Calculated properties

When MoCl4 on Si-terminated tetragonal MoSi2(112) with 7.3 preadsorbed H atoms per nm² (1.24 nm² surface supercell) is calculated with rev-vdW-DF2 (remark: this method missed its lab check on clean surfaces), the adsorption energy E_ads (negative = bound) is -2.12 eV. When gaseous MnMe(CO)4 (name: tetracarbonyl(methyl)manganese) is calculated with B2GP-PLYP-D3(BJ)//ωB97X-D3(BJ) (remark: not checked against measurements; spin-contaminated; this method's vertical and adiabatic electronic energies are in an impossible order, so at least one is poor), the adiabatic electron affinity (AEA) is 1.82 eV. When an As vacancy near the Al2O3/Ga-terminated GaAs(001) interface (IF 1, upper cation-terminated (001) GaAs face against Al2O3, depth 4.7 Å in GaAs, NN: 4 Ga) is calculated with HSE (remark: one site in one model; the defect moves or rebonds away from this site; this method missed its lab check; includes rebonding), the total mass-weighted displacement, -1/-3 is 14.9 amu^½ Å. We ran r2SCAN ΔSCF on r2SCAN+rVV10 geometries on a surface Hf atom (bonded to 3 O and 4 F, and to C of the adsorbate; 2.2 Å below the adsorbate-free surface's top heavy atom) beside intact adsorbed AlMe3 on HfO2(-111) (monoclinic, fluorinated, F coverage 18.3 nm⁻²) (at a coverage of 0.76/nm²) (remark: its lab check passed, but had no case like this; the surface is metastable, as it has a lower form; partly dissociated, with a bond stretched by over 18%; at best metastable, as a reacted form is lower; a bond of the surface opens; less sure, as electrons probably drifted into a level that the hole pulls down; less sure for a transition metal in a compound) and found that its Hf 4f7/2 BE shift from the substrate signal is 0.55 eV and its Hf 4f7/2 final-state shift vs. the substrate line is 0.06 eV. We ran r2SCAN+rVV10 on CH4 adsorbed on α-quartz SiO2(0001) with 9.7 F per nm² (coverage 0.70 per nm², intact) (remark: not checked against measurements) and found that its adsorption energy (negative if bound) is -0.14 eV. We ran r2SCAN+rVV10 on Cu(111)-supported Fe5 cluster (energetically preferred 3D or upright adsorption geometry) and found that its r_min(Fe-Fe) within the cluster is 2.29 angstrom, its nearest-neighbor distance to a surface Cu atom is 2.43 angstrom, its total Bader charge of the cluster is 0.82 e, its cluster net spin magnetic moment from Hirshfeld analysis is 15.7 μ_B and its cluster–substrate binding energy excluding the relaxation of the detached cluster (positive = bound) is 7.73 eV. We ran HISS on a regular Hf-O bond near the interface of amorphous HfO2 on monolayer MoS2 (1.6 Å into the amorphous HfO2 from interface 1, total charge 0, reaction: Hf-O + H2 → Hf-H + H-O) (remark: one path at one site in one model; not checked against measurements) and found that its energy change from the isolated neutral site and gaseous H2 to the initial state is 0.69 eV, its ETS − E(site⁰) − E(H2, gas) is 1.28 eV and its final-state energy, EFS, with the bare neutral site and H2 in the gas phase as the energy zero is 0.95 eV. When Mn on Ga's site at the Ga core of the Frank partial of vacancy type in GaAs [F-43m] (Burgers vector 1/3⟨111⟩, line along ⟨110⟩, fault plane (111), lowest core structure found, one defect per 16.0 Å of line) is calculated with r²SCAN (remark: this method missed its lab check in Si; includes the potential of a charged line, which depends on the cell), the defect–dislocation interaction energy at defect charge q = -1, with attraction counted as positive is 0.54 eV and the defect–dislocation interaction energy at defect charge q = +1, with attraction counted as positive is 0.67 eV. When a surface Si atom (bonded to 4 Si; 2.0 Å below the adsorbate-free surface's top heavy atom; one of 2 alike) beside reacted BCl3 (split into BCl2 (on Si) and Cl (on Si)) on bare silicon (111) in the adatom and rest-atom (2×2) reconstruction (at a coverage of 0.65/nm²) is calculated with HSE06 ΔSCF on r2SCAN+rVV10 geometries (remark: its lab check passed, but had no case like this; the real surface's full reconstruction is left out; other products may be lower), the Si 2p3/2 core ionization energy (relative to the vacuum level of the surface with no adsorbate, calibrated using one experimental peak) is 103.95 eV and the Si 2p3/2 BE shift from the substrate signal is -0.16 eV. When the band of the Mo-F stretch of F bonded to Mo (one mode per cell) at the reacting site after the step MoF6 → MoF5* + F* on clean W(110) surface (1.1 nm² supercell) is calculated with r2SCAN+rVV10 (remark: the product may have lower forms), the bond length averaged over the stretching bonds is 1.894 angstrom and the Cartesian force constant of the bonded pair projected onto the bond axis is 21.3 eV/Å². When the reaction Al(CH3)* → Al* + CH3* on Al/Rh-terminated RhAl(110) precovered with 4.0 Cl per nm² (1.01 nm² surface supercell) is calculated with optB88-vdW//rev-vdW-DF2 (remark: the same calculation in rev-vdW-DF2 missed its lab check on clean surfaces' barriers; the layer rearranges into a higher form than its reference, and a lower one may exist; an adsorbed state may be short-lived; the barrier may be too high, as the path starts above the reactants' lowest state), the activation energy of the reverse reaction from the separately adsorbed products is 0.31 eV. We ran DD-r2SCAN on Si_Al in α-alumina (total spin moment of 0 μB in the -1 charge state and 1 μB in the -2 charge state) (remark: it has rearranged away from the named sites) and found that its transition level ε(-/2-) measured from the VBM is 8.80 eV and its transition level ε(-/2-) measured down from the CBM is 1.35 eV. We ran HSE on Sr_Al in ordered AlSb0.5As0.5 [P-4m2] (atomically ordered alloy) (remark: a charge may not be stable; not checked against measurements) and found that its ZPL of the conduction-band-to-defect transition (initial charge state 0) is 0.94 eV. When Al on Si's site next to Si on N's site in β-Si3N4 [P63/m] (charge +1, spin 1/2, on the N site with 3 Si at a mean 1.73 Å, about C1 symmetry, nucleus: N with 2 Si at 1.68 to 1.71 Å and 1 Al at 1.79 Å, 2.67 Å from the atom with the most spin) is calculated with r2SCAN on HSE06 geometries (remark: this charge is never the stable one; the sign means little, as η is near 1), the quadrupolar coupling constant CQ for nitrogen-14 is -0.97 MHz. We ran TASK on a Ga vacancy near the interface of an Al2O3 layer on a GaN(0001) substrate (Al2O3/GaN interface 1, gallium-polar (0001) orientation of the GaN, 3.4 Å into the GaN) (remark: one site in one model; a metastable level in HSE06; the same calculation in HSE06 missed its lab check) and found that its Fermi level position above the GaN VBM where the stable charge state changes between 0 and -1 is 1.00 eV, its Fermi level position above the GaN VBM where the stable charge state changes between -1 and -2 is 1.31 eV and its Fermi level position above the GaN VBM where the stable charge state changes between -2 and -3 is 1.14 eV. When an O atom (neighbours Ga at 1.80 Å (which has 4 O), Ga at 1.87 Å (4 O), In at 2.13 Å (6 O); 2.96 Å from the defect) at an O vacancy holding one H (charge +1; as H on metal; the missing O was bonded to 1 Ga and 3 Zn; nearest metals Zn at 1.8 Å, Zn at 1.8 Å, Zn at 2.2 Å, Ga at 2.7 Å and Zn at 3.3 Å) in amorphous In-Ga-Zn oxide (In:Ga:Zn = 1:1:2) is calculated with LAK on r2SCAN geometries (remark: such values missed their lab check; a learned potential made the glass), the nuclear quadrupole coupling constant C_Q of ¹⁷O is 5.19 MHz and the electric field gradient asymmetry parameter is 0.49. We ran r2SCAN+rVV10 on polar orthorhombic (Pca21) Hf0.25Zr0.75O2 with Ga on 6.25% of the cation sites and compensating vacancies on 1.56% of the O sites (stress-free, one quasi-random Zr23Hf7Ga2O63 cell) and found that its crystal density is 6.951 g/cm^3 and its ω_eff of the polar phonons is 283 1/cm. When an In atom (bonded to 5 O; 3.61 Å from the defect) at an O vacancy (charge 0; the missing O was bonded to 4 In; nearest metals In at 1.9 Å, In at 2.0 Å, In at 2.4 Å, In at 2.5 Å and In at 3.6 Å) in amorphous In2O3 (a-In2O3) is calculated with LAK on r2SCAN geometries (remark: such values missed their lab check, which had only other elements; a learned potential made the glass; it may ionize in a larger cell), the ¹¹⁵In quadrupolar coupling constant C_Q is 203 MHz. We ran TASK on interstitial Si near the interface of HfO2/SiO2 on Si(001) (0.4 Å into the amorphous SiO2 from interface 2, the first interface of SiO2 with HfO2, bonded to 3 O + 1 Si at charge +2, bonded to 3 O + 1 Si at charge 0) (remark: one site in one model; shallow levels aren't counted; includes a wider rearrangement of the stack) and found that its defect charge stable across the Si bandgap is 2 e. We ran LAK on r2SCAN geometries on a Ga atom (bonded to 4 O at 1.83 to 1.90 Å) in non-crystalline Ga-Zn oxide of metal composition Ga:Zn = 5:1 (quenched structure 4, no defects) (remark: such values missed their lab check; a learned potential made the glass) and found that its ⁷¹Ga C_Q is 26.9 MHz. We ran B2GP-PLYP-D3(BJ)//ωB97X-D3(BJ) on the gas-phase dissociation Cu(nacnac)(C2H4) → Cu(C2H4) + nacnac (nacnac: N,N'-dimethyl-2,4-pentanediiminato) (remark: not checked against measurements; spin-contaminated) and found that its D_0 is 5.11 eV. We ran r²SCAN on an O atom (bonded to 2 In and 2 Zn; 2.72 Å from the defect) at an O vacancy (charge 0; the missing O was bonded to 1 In, 1 Ga and 1 Zn; nearest metals In at 1.3 Å, Ga at 1.7 Å, Zn at 3.2 Å, In at 3.4 Å and Zn at 3.5 Å) in amorphous In-Ga-Zn-O (In:Ga:Zn = 1:2:1) (remark: not checked against measurements; a learned potential made the glass; includes a lasting rearrangement of the glass; with the core hole its sign may differ) and found that its O 1s XPS binding energy shift (initial-state approximation) referenced to the mean of all O sites in the defect-free film is 0.55 eV and its defect-induced initial-state shift in the O 1s binding energy of the same atom is 0.19 eV. When InP(110) + 5.4 Br/nm² (adsorbed on the bare surface) (surface unit cell of 1.47 nm²) is calculated with r2SCAN+rVV10 (remark: a rebuilt layer, which a real surface needn't reach), the mean QTAIM (Bader) atomic charge in the starting surface, surface P subsequently bonded to 1 added Br is -0.82 e and the q_P from Bader analysis, averaged over surface P with 1 bonded added Br, after modification is 0.15 e. We ran TASK on P on In's site near the interface of Al2O3 on In-terminated InP(001) (0.4 Å into the InP from interface 1, the upper cation-terminated (001) face of InP against Al2O3, at a site bonded to 3 O + 2 P) (remark: one site in one model; a metastable level in HSE06; includes a wider rearrangement of the stack; the same calculation in HSE06 missed its lab check) and found that its Fermi level position above the InP VBM where the stable charge state changes between +2 and +1 is 1.72 eV. We ran PBEsol (partly with r2SCAN force constants) + T-matrix and Boltzmann transport on S on Sb's site in AlSb [F-43m] (charge +1, no free-carrier scattering, 1e20 defects/cm³) (remark: the same calculation in r2SCAN missed its lab check on dopants that give free carriers; the defect's scattering is probably a little low) and found that its mean phonon scattering rate at 0.5 THz due solely to defect-induced IFC changes is 0.0033 ns⁻¹, its mean phonon scattering rate at 1 THz due solely to defect-induced IFC changes is 0.15 ns⁻¹, its mean phonon scattering rate at 1.5 THz due solely to defect-induced IFC changes is 5.3 ns⁻¹, its mean phonon scattering rate at 2 THz due solely to defect-induced IFC changes is 45 ns⁻¹ and its mean phonon scattering rate at 3 THz due solely to defect-induced IFC changes is 57 ns⁻¹. When iron diffusing by the vacancy mechanism in Ti2N (dititanium nitride) [P4_2/mnm] (occupying the Ti lattice site, associated with a missing Ti atom) is calculated with r²SCAN (remark: not checked against measurements; activation energies built on it missed their lab check), the migration barrier within the (001) plane is 2.38 eV, the upper bound on the barrier to 3D long-range migration, Em is 2.39 eV and the highest transition-state energy among the impurity hops, referenced to the ground-state impurity–vacancy complex is 1.64 eV. We ran HSE on the B_Al–H_i pair in w-aluminum nitride (charge 0, spin 1/2, about Cs symmetry, nucleus: Al with 4 N at 1.89 to 1.96 Å, 3.28 Å from the atom with the most spin) (remark: this charge is never the stable one; the isotropic part lacks core polarization) and found that its ²⁷Al principal hyperfine constant Aii (smallest in magnitude) is 66.0 MHz, its intermediate-magnitude principal component of A(²⁷Al) is 66.0 MHz and its principal ²⁷Al hyperfine coupling of largest magnitude is 75.9 MHz. When an ordered monolayer of the carboxylic acid C13H10O2 (R-COOH → RCOO* + ½ H2, R = biphenyl-4-yl) on bare Ag(111) (4.63 molecules per nm², 2 per cell) is calculated with rev-vdW-DF2 (remark: this kind of calculation missed its lab check), the ML thickness (top atom of uncoated substrate to top atom of film, leaving out H) is 11.2 angstrom. We ran rev-vdW-DF2//r2SCAN+rVV10 on acetic acid adsorbed on hydroxylated monoclinic ZrO2(-111), with 2.3 terminal OH, 2.3 bridging OH and 2.3 H2O per nm² (coverage 0.75 per nm², intact) (remark: not checked against measurements; at best metastable, as a reacted form is lower in r2SCAN+rVV10) and found that its adsorption energy (negative if bound) is -1.26 eV. We ran r²SCAN on the H_i–H_i pair in zincblende gallium phosphide [F-43m] (charge 0, D2d symmetry, local vibrational mode: the highest of 3, mainly a stretch of H-H) and found that its v = 0 → 1 transition wavenumber in this mode's one-dimensional anharmonic potential is 3806 1/cm, its ν_anh(0→2) is 7297 1/cm, its anharmonic fundamental frequency with both H atoms replaced by D is 2757 1/cm, its frequency ratio r = ω_H/ωD including anharmonicity is 1.381 and its percentage change in wavenumber from harmonic to anharmonic is -7.4 %. We ran HSE06 + transition-state theory with r2SCAN prefactors on interstitial H in amorphous InGaZnO4 of low density (5.53 g/cm³) (168-atom sample no. 1) (remark: a learned potential made the glass; the activation energy is too high, to judge by measurements) and found that its base-10 logarithm of the diffusivity prefactor D0 in cm²/s in the +1 charge state, 100–400 °C is -1.2. We ran r²SCAN on InAs (indium arsenide) [F-43m] (fully relaxed (110)[1-10] shear deformation) and found that its energy increase ΔE relative to the unsheared crystal at 42% shear strain is 239.0 meV per atom, its energy increase ΔE relative to the unsheared crystal at 45.5% shear strain is 272.1 meV per atom, its energy increase ΔE relative to the unsheared crystal at 49% shear strain is 305.8 meV per atom and its energy increase ΔE relative to the unsheared crystal at 52.5% shear strain is 339.6 meV per atom.